Relaxed structures from a DFT study of interstitial Cu at the In core of the Lomer edge dislocation in InP (F-43m)

They can include metastable forms and reference structures, such as a clean host or a free molecule. Learned potentials proposed many of the starting structures, and made any amorphous part.

The defect in the dipole's cell (CuIn280P280, charge +3), relaxed in r2SCAN:
561
Lattice="20.6708 -20.9767 -2.0937 20.6722 20.9767 2.0832 0 0 16.707" pbc="T T T"
In 9.715 -1.178 -0.082
In 20.697 -18.759 -0.004
P 22.862 -17.254 -0.006
P 18.727 -17.206 -0.005
In 21.262 -12.77 -0.005
In 25.398 -12.79 -0.007
In 17.21 -12.652 -0.003
In 13.133 -12.458 -0.003
P 23.346 -11.259 -0.007
P 27.551 -11.334 -0.007
P 19.28 -11.2 -0.005
P 11.021 -11.105 -0.002
P 15.231 -11.104 0
In 8.937 -6.954 0.008
In 13.092 -6.939 0.011
In 17.2 -6.842 -0.002
In 21.21 -6.746 -0.005
In 25.361 -6.732 -0.006
In 29.582 -6.642 -0.007
In 33.799 -6.643 -0.008
P 11.006 -5.554 0.032
P 6.926 -5.459 0.014
P 15.104 -5.445 0.011
P 19.127 -5.232 -0.002
P 23.238 -5.224 -0.005
P 27.414 -5.171 -0.007
P 35.967 -5.172 -0.009
P 31.691 -5.055 -0.008
In 12.438 -1.176 0.04
In 5.648 -0.872 -0.005
In 1.534 -0.772 0.001
In 16.364 -0.845 0.007
In 20.497 -0.766 -0.003
In 24.695 -0.734 -0.006
In 38.686 -0.735 -0.01
In 28.971 -0.646 -0.007
In 34.413 -0.646 -0.009
P 20.218 -20.203 2.083
In 23.12 -15.776 2.084
In 19.001 -15.743 2.083
P 25.275 -14.299 2.083
P 21.108 -14.246 2.082
P 17.117 -14.082 2.084
In 19.3 -9.757 2.084
In 23.368 -9.758 2.083
In 27.548 -9.783 2.083
In 31.692 -9.789 2.082
In 11.022 -9.712 2.088
In 15.222 -9.704 2.087
P 8.917 -8.345 2.093
P 13.119 -8.336 2.093
P 17.269 -8.256 2.086
P 25.45 -8.251 2.082
P 21.314 -8.221 2.084
P 29.619 -8.197 2.082
In 11.054 -4.115 2.099
In 7.038 -4.029 2.09
In 15.005 -4.016 2.091
In 18.918 -3.772 2.086
In 23.027 -3.74 2.083
In 27.266 -3.659 2.082
In 36.114 -3.661 2.08
In 31.69 -3.505 2.081
P 9.06 -2.565 2.077
P 12.985 -2.564 2.092
P 5.23 -2.299 2.093
P 16.802 -2.28 2.089
P 20.888 -2.22 2.084
P 25.05 -2.204 2.082
P 38.33 -2.205 2.079
P 29.365 -2.113 2.081
P 34.018 -2.113 2.079
Cu 8.254 -0.394 2.115
In 13.577 2.027 2.1
In 4.197 2.176 2.092
In 8.572 2.243 2.113
In 17.848 2.193 2.088
In 22.02 2.216 2.084
In 26.107 2.249 2.082
In 37.281 2.251 2.079
In 29.918 2.759 2.08
In 33.47 2.758 2.08
P 11.056 3.278 2.091
P 6.44 3.648 2.087
P 15.597 3.631 2.086
P 19.863 3.726 2.084
P 23.99 3.768 2.082
P 27.811 4.071 2.08
P 35.577 4.072 2.079
P 31.694 4.472 2.079
In 8.944 8.043 2.089
In 13.103 8.041 2.088
In 17.317 8.181 2.083
In 21.452 8.203 2.083
In 25.502 8.321 2.082
In 29.582 8.518 2.081
P 11.023 9.624 2.087
P 15.165 9.641 2.085
P 19.368 9.715 2.083
P 23.433 9.774 2.08
P 27.48 9.868 2.084
In 25.502 14.123 2.085
In 17.347 14.241 2.084
In 21.494 14.224 2.083
P 19.47 15.749 2.083
P 23.577 15.736 2.083
In 20.697 -18.759 4.171
P 22.858 -17.253 4.171
P 18.727 -17.207 4.171
In 21.263 -12.771 4.171
In 25.397 -12.792 4.175
In 17.211 -12.652 4.172
In 13.134 -12.459 4.173
P 23.346 -11.26 4.172
P 27.551 -11.336 4.171
P 19.281 -11.201 4.171
P 11.021 -11.109 4.173
P 15.232 -11.106 4.171
In 8.941 -6.935 4.17
In 13.088 -6.919 4.169
In 17.194 -6.835 4.171
In 21.21 -6.745 4.172
In 25.361 -6.732 4.171
In 29.582 -6.642 4.17
In 33.799 -6.643 4.169
P 11.005 -5.533 4.17
P 6.927 -5.447 4.169
P 15.106 -5.436 4.172
P 19.128 -5.232 4.173
P 23.238 -5.224 4.171
P 27.415 -5.17 4.17
P 35.967 -5.172 4.168
P 31.691 -5.054 4.169
In 12.44 -1.222 4.192
In 5.655 -0.868 4.196
In 1.536 -0.772 4.177
In 16.351 -0.841 4.176
In 20.493 -0.766 4.172
In 24.694 -0.734 4.171
In 38.687 -0.735 4.167
In 28.971 -0.646 4.169
In 34.413 -0.646 4.168
P 7.897 0.624 4.171
P 14.128 0.627 4.182
P 3.729 0.743 4.18
P 18.305 0.746 4.173
P 22.491 0.772 4.171
P 26.704 0.83 4.17
P 36.681 0.832 4.167
P 30.577 1.379 4.168
P 32.809 1.379 4.168
In 11.032 4.871 4.191
In 6.654 5.143 4.186
In 15.396 5.127 4.177
In 19.596 5.2 4.172
In 23.713 5.231 4.171
In 27.696 5.502 4.169
In 35.691 5.503 4.168
In 31.694 5.821 4.168
P 8.919 6.47 4.177
P 13.135 6.471 4.177
P 17.44 6.674 4.173
P 21.608 6.73 4.171
P 25.597 6.892 4.17
P 29.588 7.131 4.168
P 33.799 7.131 4.167
In 15.164 11.191 4.175
In 19.342 11.214 4.173
In 23.408 11.213 4.171
In 27.486 11.263 4.172
P 17.262 12.724 4.173
P 25.439 12.712 4.172
P 13.093 12.78 4.174
P 21.395 12.751 4.172
In 19.678 17.232 4.173
In 23.779 17.191 4.174
P 21.818 18.752 4.172
In 9.708 -1.222 4.297
P 13.12 -8.334 6.246
P 20.224 -20.203 6.26
In 23.121 -15.775 6.258
In 19.002 -15.743 6.259
P 25.285 -14.313 6.259
P 21.109 -14.246 6.259
P 17.118 -14.083 6.259
In 19.3 -9.757 6.259
In 23.368 -9.759 6.261
In 27.549 -9.784 6.26
In 31.692 -9.789 6.259
In 11.022 -9.709 6.258
In 15.223 -9.703 6.254
P 8.918 -8.341 6.252
P 17.27 -8.256 6.257
P 25.45 -8.251 6.259
P 21.315 -8.221 6.26
P 29.62 -8.197 6.259
In 11.021 -4.143 6.266
In 7.024 -4.039 6.255
In 15.006 -4.021 6.258
In 18.918 -3.77 6.259
In 23.027 -3.739 6.259
In 27.266 -3.658 6.258
In 36.115 -3.66 6.256
In 31.691 -3.504 6.257
P 9.051 -2.616 6.299
P 12.976 -2.601 6.267
P 5.231 -2.298 6.277
P 16.801 -2.281 6.259
P 20.888 -2.219 6.26
P 25.05 -2.204 6.259
P 38.332 -2.204 6.255
P 29.365 -2.112 6.258
P 34.018 -2.112 6.257
In 13.559 2.039 6.257
In 8.545 2.078 6.272
In 4.204 2.191 6.264
In 17.845 2.193 6.258
In 22.018 2.216 6.259
In 26.107 2.249 6.259
In 37.281 2.251 6.255
In 29.918 2.758 6.257
In 33.469 2.758 6.257
P 11.038 3.237 6.257
P 6.464 3.616 6.255
P 15.594 3.628 6.263
P 19.861 3.725 6.26
P 23.99 3.768 6.259
P 27.811 4.071 6.257
P 35.576 4.072 6.256
P 31.694 4.472 6.256
In 8.943 8.04 6.268
In 13.103 8.039 6.266
In 17.317 8.181 6.263
In 21.45 8.202 6.26
In 25.501 8.32 6.258
In 29.581 8.516 6.257
P 11.022 9.623 6.264
P 15.164 9.641 6.264
P 19.367 9.714 6.262
P 23.431 9.772 6.259
P 27.48 9.866 6.258
In 25.51 14.133 6.255
In 17.347 14.242 6.262
In 21.495 14.225 6.261
P 19.47 15.75 6.261
P 23.576 15.737 6.262
In 20.698 -18.758 8.346
P 22.86 -17.252 8.347
P 18.727 -17.206 8.349
In 21.263 -12.771 8.348
In 25.402 -12.8 8.348
In 17.212 -12.652 8.346
In 13.134 -12.457 8.348
P 23.35 -11.265 8.348
P 27.553 -11.34 8.347
P 19.282 -11.201 8.348
P 11.021 -11.105 8.346
P 15.233 -11.104 8.341
In 8.938 -6.956 8.343
In 13.108 -6.954 8.341
In 17.206 -6.846 8.348
In 21.213 -6.745 8.348
In 25.362 -6.732 8.347
In 29.583 -6.641 8.346
In 33.8 -6.642 8.345
P 11.022 -5.584 8.328
P 6.927 -5.46 8.338
P 15.112 -5.452 8.336
P 19.13 -5.232 8.346
P 23.239 -5.224 8.347
P 27.415 -5.17 8.346
P 35.968 -5.171 8.345
P 31.692 -5.054 8.346
In 9.664 -1.159 8.296
In 12.394 -1.165 8.285
In 5.701 -0.839 8.34
In 16.349 -0.841 8.337
In 20.493 -0.765 8.346
In 24.694 -0.734 8.347
In 38.691 -0.734 8.343
In 28.971 -0.645 8.346
In 34.414 -0.645 8.345
P 7.923 0.636 8.332
P 14.13 0.63 8.343
P 18.301 0.746 8.347
P 22.49 0.773 8.348
P 26.703 0.83 8.347
P 36.684 0.832 8.344
P 30.577 1.379 8.346
P 32.81 1.379 8.345
In 11.024 4.85 8.345
In 19.594 5.201 8.348
In 23.712 5.231 8.347
In 27.695 5.501 8.346
In 35.692 5.503 8.344
In 31.694 5.822 8.345
P 21.607 6.729 8.348
P 25.597 6.892 8.346
P 29.588 7.13 8.345
P 33.799 7.131 8.344
In 23.411 11.215 8.346
In 27.488 11.267 8.342
P 25.441 12.716 8.343
In 19.68 17.234 8.349
In 1.55 -0.765 8.351
P 3.745 0.744 8.352
In 6.66 5.115 8.351
In 15.389 5.121 8.352
P 8.918 6.46 8.351
P 13.127 6.461 8.35
P 17.434 6.669 8.352
In 15.163 11.191 8.352
In 19.344 11.215 8.35
P 17.262 12.724 8.351
P 13.093 12.779 8.351
P 21.396 12.752 8.35
In 23.782 17.195 8.35
P 21.82 18.755 8.35
P 9.11 -2.652 10.323
P 12.932 -2.646 10.332
P 20.221 -20.2 10.437
In 23.123 -15.776 10.435
In 19.001 -15.741 10.437
P 25.286 -14.314 10.438
P 21.11 -14.247 10.437
P 17.117 -14.079 10.437
In 19.303 -9.759 10.438
In 23.369 -9.759 10.434
In 27.55 -9.784 10.434
In 31.692 -9.789 10.433
In 11.022 -9.716 10.437
In 15.233 -9.717 10.434
P 8.915 -8.352 10.43
P 13.129 -8.351 10.428
P 17.272 -8.258 10.438
P 25.451 -8.251 10.435
P 21.316 -8.221 10.436
P 29.62 -8.197 10.434
In 11.024 -4.252 10.44
In 7.015 -4.054 10.418
In 15.026 -4.05 10.419
In 18.918 -3.775 10.434
In 23.026 -3.741 10.435
In 27.266 -3.659 10.435
In 36.118 -3.66 10.433
In 31.692 -3.505 10.434
P 5.255 -2.279 10.433
P 16.791 -2.28 10.431
P 20.884 -2.22 10.434
P 25.048 -2.204 10.435
P 38.337 -2.204 10.432
P 29.365 -2.112 10.435
P 34.02 -2.112 10.433
In 8.533 2.042 10.404
In 13.518 2.042 10.4
In 4.211 2.201 10.428
In 17.834 2.2 10.424
In 22.016 2.217 10.434
In 26.105 2.25 10.435
In 37.281 2.252 10.432
In 29.918 2.759 10.434
In 33.469 2.759 10.434
P 11.023 3.237 10.433
P 6.475 3.612 10.445
P 15.572 3.616 10.442
P 19.856 3.726 10.436
P 23.988 3.769 10.436
P 27.81 4.071 10.435
P 35.577 4.073 10.433
P 31.693 4.473 10.434
In 8.944 8.033 10.439
In 13.098 8.033 10.438
In 17.316 8.181 10.438
In 21.451 8.203 10.436
In 25.502 8.321 10.433
In 29.582 8.518 10.432
P 11.021 9.62 10.44
P 15.161 9.637 10.439
P 19.366 9.714 10.438
P 23.432 9.773 10.435
P 27.481 9.868 10.429
In 25.505 14.124 10.434
In 17.349 14.243 10.438
In 21.497 14.227 10.438
P 23.581 15.739 10.439
P 19.473 15.751 10.437
In 20.698 -18.758 12.527
P 22.861 -17.251 12.525
P 18.727 -17.205 12.525
In 21.263 -12.772 12.525
In 25.398 -12.792 12.521
In 17.21 -12.651 12.528
In 13.134 -12.458 12.527
P 23.346 -11.26 12.523
P 27.552 -11.336 12.522
P 19.281 -11.202 12.527
P 11.022 -11.105 12.528
P 15.232 -11.102 12.53
In 8.919 -6.977 12.524
In 13.128 -6.977 12.523
In 17.204 -6.841 12.524
In 21.212 -6.747 12.524
In 25.362 -6.732 12.523
In 29.583 -6.642 12.522
In 33.8 -6.643 12.521
P 11.023 -5.624 12.518
P 6.934 -5.447 12.518
P 15.107 -5.44 12.521
P 19.129 -5.231 12.524
P 23.238 -5.224 12.524
P 27.415 -5.17 12.523
P 35.969 -5.171 12.521
P 31.692 -5.055 12.522
In 9.08 -1.527 12.5
In 12.969 -1.525 12.517
In 1.535 -0.772 12.529
In 5.628 -0.84 12.528
In 16.422 -0.841 12.525
In 20.507 -0.771 12.525
In 24.697 -0.734 12.524
In 38.689 -0.734 12.52
In 28.972 -0.646 12.523
In 34.414 -0.645 12.522
P 7.954 0.662 12.545
P 14.102 0.66 12.525
P 3.722 0.771 12.529
P 18.325 0.772 12.525
P 22.494 0.776 12.524
P 26.704 0.831 12.524
P 36.683 0.833 12.52
P 30.577 1.379 12.522
P 32.81 1.379 12.522
In 11.023 4.847 12.522
In 6.664 5.118 12.53
In 15.386 5.125 12.524
In 19.592 5.2 12.525
In 23.713 5.232 12.524
In 27.696 5.503 12.522
In 35.691 5.505 12.521
In 31.694 5.824 12.522
P 8.921 6.46 12.53
P 13.123 6.461 12.528
P 17.433 6.669 12.526
P 21.606 6.729 12.524
P 25.598 6.894 12.523
P 29.588 7.134 12.522
P 33.799 7.135 12.521
In 15.163 11.191 12.526
In 19.343 11.214 12.526
In 23.409 11.213 12.524
In 27.483 11.257 12.519
P 17.262 12.724 12.526
P 25.441 12.712 12.523
P 13.093 12.78 12.527
P 21.396 12.751 12.525
In 19.687 17.234 12.525
In 23.797 17.202 12.521
P 21.831 18.757 12.522
P 20.218 -20.202 14.614
In 23.121 -15.775 14.614
In 19.001 -15.742 14.614
P 25.278 -14.303 14.61
P 21.108 -14.246 14.614
P 17.116 -14.081 14.615
In 19.299 -9.756 14.614
In 23.367 -9.758 14.612
In 27.549 -9.783 14.611
In 31.692 -9.788 14.611
In 11.022 -9.713 14.616
In 15.225 -9.708 14.621
P 8.917 -8.344 14.625
P 13.121 -8.336 14.629
P 17.268 -8.253 14.614
P 25.45 -8.251 14.612
P 21.314 -8.22 14.613
P 29.62 -8.196 14.611
In 11.028 -4.262 14.599
In 6.992 -4.077 14.628
In 15.034 -4.057 14.625
In 18.921 -3.777 14.616
In 23.027 -3.742 14.613
In 27.266 -3.659 14.612
In 36.116 -3.661 14.61
In 31.691 -3.505 14.611
P 5.239 -2.298 14.609
P 16.794 -2.282 14.619
P 20.886 -2.22 14.616
P 25.049 -2.205 14.613
P 38.333 -2.205 14.609
P 29.365 -2.113 14.611
P 34.019 -2.113 14.61
In 13.53 2.043 14.649
In 4.209 2.197 14.629
In 17.838 2.2 14.625
In 22.017 2.217 14.615
In 26.106 2.25 14.612
In 37.281 2.252 14.609
In 29.918 2.759 14.61
In 33.47 2.759 14.61
P 11.036 3.248 14.633
P 6.479 3.607 14.623
P 15.577 3.621 14.61
P 19.858 3.727 14.614
P 23.989 3.769 14.612
P 27.81 4.072 14.611
P 35.577 4.073 14.609
P 31.694 4.473 14.61
In 8.945 8.041 14.613
In 13.101 8.04 14.613
In 17.316 8.181 14.613
In 21.451 8.202 14.613
In 25.503 8.321 14.612
In 29.582 8.518 14.611
P 11.022 9.624 14.616
P 15.163 9.64 14.614
P 19.367 9.714 14.614
P 23.432 9.772 14.612
P 27.482 9.87 14.613
In 25.509 14.129 14.607
In 17.35 14.242 14.614
In 21.498 14.226 14.611
P 23.583 15.74 14.607
P 19.474 15.751 14.612
P 9.092 -2.684 14.668
P 12.937 -2.657 14.699
In 8.563 2.071 14.656
P 7.888 0.62 16.739
P 14.144 0.638 16.707
P 3.729 0.743 16.705
P 18.307 0.749 16.703
P 22.493 0.773 16.701
P 26.704 0.83 16.7
P 36.681 0.833 16.697
P 30.577 1.379 16.698
P 32.809 1.38 16.698
In 11.032 4.879 16.708
In 6.658 5.139 16.696
In 15.392 5.122 16.701
In 19.596 5.201 16.703
In 23.714 5.231 16.701
In 27.696 5.502 16.699
In 35.691 5.504 16.698
In 31.694 5.822 16.699
P 8.919 6.472 16.705
P 13.135 6.473 16.704
P 17.436 6.67 16.701
P 21.608 6.73 16.702
P 25.598 6.893 16.7
P 29.588 7.132 16.699
P 33.799 7.133 16.698
In 15.164 11.191 16.703
In 19.344 11.215 16.701
In 23.412 11.216 16.699
In 27.485 11.262 16.704
P 17.263 12.724 16.702
P 25.443 12.719 16.698
P 13.093 12.78 16.704
P 21.397 12.753 16.7
In 19.68 17.231 16.702
In 23.78 17.189 16.7
P 21.823 18.754 16.701
